DFT results

Q: What does PBEsol give for In5P3As2 (R3m)?
A: The unit cell dimension a is 4.213 Å, the length of lattice vector c is 51.61 Å, the mass density is 5.129 g/cc, the mean NN distance is 2.562 Å and the minimum nearest-neighbour distance is 2.544 Å.

Q: What does PBEsol give for Pb substituting for As in BiRu2AsO6 (R3) (1 in 4)?
A: The unit cell dimension a is 5.640 Å, the length of lattice vector c is 12.70 Å, the average nearest-neighbor distance at the 3-coordinate dopant site is 2.409 Å and the ΔV$_{atom}$/V$_{atom}$ is 1.000 %.

Q: What does PBE give for Ga2AlAs2Sb (Cm)?
A: The unit cell dimension a is 13.83 Å, the lattice parameter b is 4.176 Å and the length of lattice vector c is 5.893 Å.

Task: estimate the r2SCAN result for ordered Cd$_{0.5}$Zn$_{0.5}$S (P$\bar{4}$m2).
Answer: unit cell dimension a 3.957 Å and length of lattice vector c 5.708 Å

Q: What does r2SCAN give for Al substituting for Sn (AlSn) (next to 4 Sn) in ordered Sn$_{0.5}$Ge$_{0.3}$Si$_{0.2}$ (Cm) (substituted fraction x = 1/15)?
A: The unit cell dimension a is 7.370 Å, the lattice parameter b is 4.256 Å, the length of lattice vector c is 17.88 Å, the average nearest-neighbor distance at the 4-coordinate dopant site is 2.629 Å and the ΔV$_{atom}$/V$_{atom}$ is -1.503 %.

Task: estimate the r2SCAN result for TaNbCo6 (P-6m2).
Answer: unit cell dimension a 5.118 Å and length of lattice vector c 4.114 Å

Task: estimate the PBE result for Zn substituting for Co (ZnCo) (site 2 of 3) in Cu$_3$Co$_3$S$_4$Se$_2$ (P3m1) (substituted fraction x = 1/9).
Answer: unit cell dimension a 3.710 Å, length of lattice vector c 17.37 Å, average nearest-neighbor distance at the 3-coordinate dopant site 2.383 Å and ΔV$_{atom}$/V$_{atom}$ 2.152 %

Task: estimate the PBE result for HfN (P63/mmc) (under -3% of biaxial strain in the (0001) plane).
Answer: unit cell dimension a 3.056 Å and length of lattice vector c 5.524 Å

Task: estimate the PBEsol result for YGa$_2$AlN$_4$ (P3m1).
Answer: unit cell dimension a 3.283 Å, length of lattice vector c 10.81 Å, mass density 5.123 g/cc, mean NN distance 1.961 Å and average bond length from Al to its 4 closest atoms 1.958 Å

Q: What does PBEsol give for CaZnO$_2$ (P$\bar{4}$m2)?
A: The unit cell dimension a is 3.819 Å and the length of lattice vector c is 3.538 Å.

Q: What does PBEsol give for Ga substituting for Zn (GaZn) (site 2 of 2) in Zn$_3$P$_2$S$_8$ (P$\bar{4}$n2) (substituted fraction x = 1/6)?
A: The unit cell dimension a is 7.854 Å, the length of lattice vector c is 8.980 Å, the average nearest-neighbor distance at the 4-coordinate dopant site is 2.464 Å and the ΔV$_{atom}$/V$_{atom}$ is 2.558 %.

Q: What does PBE+D3(BJ) give for NbMo2S6 (Cm)?
A: The unit cell dimension a is 5.561 Å, the lattice parameter b is 9.632 Å, the length of lattice vector c is 6.108 Å, the mass density is 5.083 g/cc, the mean NN distance is 2.407 Å and the ∠(a, c) of the conventional cell is 107.6 degrees.

Task: estimate the PBEsol result for Cu3Au-type Mg$_3$In.
Answer: unit cell dimension a 4.451 Å

Task: estimate the r2SCAN result for I substituting for S (IS) (site 3 of 3) in ordered PdSe$_{0.75}$S$_{1.25}$ (R3) (dopant: I, 10%).
Answer: unit cell dimension a 8.565 Å, length of lattice vector c 10.75 Å, average distance from the dopant site to its nearest neighbor 2.681 Å and ΔV$_{atom}$/V$_{atom}$ 2.825 %

Q: What does PBE give for a sheet of SiGeC2?
A: The unit cell dimension a is 3.178 Å, the mean NN distance is 1.811 Å, the height difference Δz between the highest and lowest atoms is 0.000 Å, the average bond length from Si to its 3 closest atoms is 1.800 Å and the average bond length from Ge to its 3 closest atoms is 1.871 Å.

Task: estimate the PBEsol result for the Ge_Ga defect in copper manganese gallium telluride Cu2MnGaTe4 (I-4, tetragonal) (substitution level 1/4).
Answer: unit cell dimension a 5.951 Å, length of lattice vector c 11.98 Å, average nearest-neighbor distance at the 4-coordinate dopant site 2.658 Å and ΔV$_{atom}$/V$_{atom}$ 0.382 %